Simulation summary

When Cu1 O8 P2 Zn2 [No. 2] is calculated with DFT-PBEsol, the bulk modulus is 91 GPa.

We ran DFT-PBEsol on I3 Li2 Tl1 [No. 115] and found that its bulk modulus is 18 GPa.

When Ag1 Al6 Cu2 Ni1 [No. 156] is calculated with DFT-PBEsol, the bulk modulus is 117 GPa.

We ran DFT-PBEsol on Co1 Fe11 [No. 187] and found that its bulk modulus is 322 GPa.

When In4Si [P-1] is calculated with DFT-r2SCAN, the bulk modulus is 40 GPa.

We ran DFT-PBEsol on Bi5 Ge1 Pt3 [No. 157] and found that its bulk modulus is 66 GPa.

When Ag1 Al1 Cd1 Hg1 Te4 [No. 82] is calculated with PET-MAD-S 1.6+D3(BJ) (machine-learned potential), the bulk modulus is 45 GPa.

We ran PET-OMAD-S (machine-learned potential) on MgLu3Rh3Cu2 [Amm2] and found that its bulk modulus is 110 GPa.

We ran PET-OMat-S (machine-learned potential) on Ni2 Pt1 Ti2 [No. 127] and found that its bulk modulus is 182 GPa.

When Cu1 Pd2 Sc3 [No. 164] is calculated with DFT-PBEsol, the bulk modulus is 116 GPa.

When Ac4 Ag3 Cu1 O4 S3 Se1 [No. 8] is calculated with MACE-MPA-0 (machine-learned potential), the bulk modulus is 66 GPa.

When Al3 Au3 S1 Se5 [No. 8] is calculated with HISS, the bulk modulus is 76 GPa.

When Ta3Nb2Te4 [Cm] is calculated with DFT-PBEsol, the bulk modulus is 103 GPa.

We ran PET-MAD-S 1.6 (machine-learned potential) on As1 Ca1 Mg1 Sb1 Sr1 [No. 36] and found that its bulk modulus is 39 GPa.

When Mo1 Ta2 [No. 164] is calculated with DFT-PBEsol, the bulk modulus is 230 GPa.

We ran DFT-HSE06 on Ag1 Au3 Bi4 Sr4 [No. 215] and found that its bulk modulus is 46 GPa.